First-principles data

Crystal, Symmetry, Case, Functional, Remark, Result
Ag2P3O9, P63/mcm, -, HSE, -, calculated band gap 0.13 eV
Ca₃LaP₂N, Immm, -, HSE06 + spin-orbit coupling, -, "S_a (undoped, 900 K) -795 μV/K; thermopower S (undoped, b direction, 900 K) 744 μV/K; intrinsic c-axis thermopower at 900 K -810 μV/K"
Bi₂Se₃/HfNBr heterobilayer, -, -, r2SCAN+rVV10, -, interface dipole barrier 0.088 eV
CaInF₆, Fm3̄m, -, HSE, -, calculated band gap 0.30 eV
LaFeSi, P4/nmm, -, r2SCAN + spin-orbit coupling, -, MAE per unit volume 0.16 MJ/m³; magnetocrystalline anisotropy (MCA) 0.061 meV per magnetic atom
SrMg2Sb2, P-3m1, "Mn on Mg's site, in the growth that favours it most", r2SCAN+rVV10 with HSE06 band edges, -, formation energy for E_F in the middle of the band gap 0.12 eV
LaTa₃O₉, Pnma, "W_Ta defect, Wyckoff site 4a, (x, y, z) = (0, 0, 0), atomic chemical potentials minimizing the defect formation energy", r2SCAN with HSE06 band edges, further charges may be stable, formation energy for E_F in the middle of the band gap -0.67 eV
SrTaO2N, Cc, -, r²SCAN, -, "single-axis rms displacement u_rms (Sr, 298 K) 0.083 Å; single-axis rms displacement u_rms (Ta, 298 K) 0.053 Å; single-axis rms displacement u_rms (O, 298 K) 0.089 Å; single-axis rms displacement u_rms (N, 298 K) 0.080 Å"
BaZrO₃, I4/mcm, "Ni_Zr defect, under the most favorable growth conditions for the defect", r2SCAN with HSE06 band edges, further charges may be stable, defect formation energy at the valence band maximum (q = +2) -0.28 eV; defect formation energy at the valence band maximum (q = +1) 1.43 eV
Ba₃Pt₂Ga₉, Immm, -, r²SCAN, -, principal EFG component V_zz at the Pt site 17.6 ×10²¹ V/m²; (V_xx − V_yy)/V_zz at the Pt site 0.05
Y₂TiCo₁₆, R3m, -, r2SCAN + spin-orbit coupling, -, MAE per unit volume 0.51 MJ/m³; magnetocrystalline anisotropy (MCA) 0.049 meV per magnetic atom; anisotropy field 1.1 T; κ (magnetic hardness) 0.66; upper limit of the energy product 294 kJ/m³
V₆MnRu, Amm2, -, r2SCAN + spin-orbit coupling, -, orbital moment μ_L of Mn for b-axis magnetisation 0.010 μ_B; orbital moment μ_L of Ru for b-axis magnetisation 0.009 μ_B; μ_orb of Mn (spins ∥ a) 0.008 μ_B; μ_orb of Ru (spins ∥ a) 0.008 μ_B
La₂Rh₃IrGa₄, P4̄m2, -, r²SCAN, -, principal EFG component V_zz at the Ir site 26.2 ×10²¹ V/m²; (V_xx − V_yy)/V_zz at the Ir site 0.00
GaAlO₃, Pna2₁, free holes, r2SCAN + spin-orbit coupling, "The holes are so heavy that they may hop rather than move in bands, which the calculation assumes", peak thermoelectric power factor per relaxation time at 600 K 11 ×10¹⁰ W/(m K² s); peak thermoelectric power factor per relaxation time at 900 K 11 ×10¹⁰ W/(m K² s)
K₂Hg₂HfI₆, C2/m, -, r2SCAN+rVV10, -, unsigned quadrupole coupling constant (QCC) of Hg 36.2 MHz; highest Hg NQR frequency 19.5 MHz; (V_xx − V_yy)/V_zz at the Hf site 0.03
LaAuSb₂, P4/nmm, -, BEEF-vdW, -, bulk modulus B 60 GPa
HfO₂, Pca2₁, Fe_Hf defect, r2SCAN with HSE06 band edges, -, classical activation barrier to radiationless hole capture at a centre of charge -2 2.39 eV
Ba₄Mg₃In₂, C2/m, -, r²SCAN, -, principal EFG component V_zz at the In site 11.3 ×10²¹ V/m²; (V_xx − V_yy)/V_zz at the In site 0.42; unsigned quadrupole coupling constant (QCC) of In 211 MHz; highest In NQR frequency 34.7 MHz
NdMnSi, P4/nmm, -, r²SCAN, -, principal EFG component V_zz at the Mn site -0.01 ×10²¹ V/m²; principal EFG component V_zz at the Si site 0.67 ×10²¹ V/m²; (V_xx − V_yy)/V_zz at the Si site 0.00
Cr₂NiPd₈, C2/m, -, r²SCAN, -, mean atoms-in-molecules (AIM) charge on Cr 0.96 e; mean atoms-in-molecules (AIM) charge on Ni 0.39 e; mean atoms-in-molecules (AIM) charge on Pd -0.29 e
LiAu₃ZrTe₄, P4̄3m, 197Au nuclear gamma resonance (NGR) spectrum, r2SCAN+rVV10, -, Mössbauer quadrupole splitting of gold -1.01 mm/s; principal EFG component V_zz at the Au site -9.56 ×10²¹ V/m²; (V_xx − V_yy)/V_zz at the Au site 0.00
film of cubic ZnS(110) on monoclinic ZnSiO₃(100), -, -, r2SCAN+rVV10, -, ideal work of separation (W_sep) 0.77 J/m2; potential step due to the interface dipole 1.32 eV
VWPt₂, Cmmm, -, r2SCAN + spin-orbit coupling, -, μ_orb of V (spins ∥ a) 0.020 μ_B
K₂UO₄, I4/mmm, "Cl_O defect, Wyckoff position 4e (0, 0, 0.15), at the chemical potential limit most favorable to the defect", r2SCAN with HSE06 band edges, further charges may be stable, defect formation energy at the valence band maximum (q = +1) -0.98 eV; defect formation energy at the valence band maximum (q = 0) 1.42 eV
SrY2S4, Cmcm, holes, HSE06 + spin-orbit coupling, -, peak thermoelectric power factor per relaxation time at 600 K 16 ×10¹⁰ W/(m K² s); peak thermoelectric power factor per relaxation time at 900 K 29 ×10¹⁰ W/(m K² s)
LaAu₂Zn₄, Cmmm, 197Au nuclear gamma resonance (NGR) spectrum, r²SCAN, -, Mössbauer quadrupole splitting of gold -1.53 mm/s; principal EFG component V_zz at the Au site -14.4 ×10²¹ V/m²; (V_xx − V_yy)/V_zz at the Au site 0.14
α-quartz SiO₂, -, C_O–Al_Si complex, HSE, Al_Si–C_O(+3) may not be converged, "binding energy E_b (Al_Si• + C_O•• → (Al_Si-C_O)•••, positive = bound) 5.57 eV"
BaP2O6, P21/c, at 300 K, r²SCAN, -, lattice contribution to the thermal conductivity along a within one grain of size 100 nm 0.95 W/(m K); b-axis κ_ph within one 100 nm crystallite 1.6 W/(m K); phonon thermal conductivity in the c direction inside one 100 nm grain 1.1 W/(m K)
Ca8AuZn2, C2/m, -, r²SCAN, -, formation energy relative to the convex hull 40 meV/atom; cohesive energy (E_coh) 2.33 eV atom⁻¹; density of states at the Fermi level 0.80 per eV per atom; γ_bare 20.9 mJ/(mol K²)
Ba₂NiPt, R3m, -, r2SCAN+rVV10, -, principal EFG component V_zz at the Pt site 17.2 ×10²¹ V/m²; (V_xx − V_yy)/V_zz at the Pt site 0.00
V₂FeRu, P4/mmm, -, r2SCAN + spin-orbit coupling, -, MAE per unit volume -0.14 MJ/m³; magnetocrystalline anisotropy (MCA) -0.046 meV per magnetic atom
BaSr2GaO4F, I4/mcm, "Cl on O's site, in the growth that favours it most", r2SCAN with HSE06 band edges, -, formation energy for E_F in the middle of the band gap 1.55 eV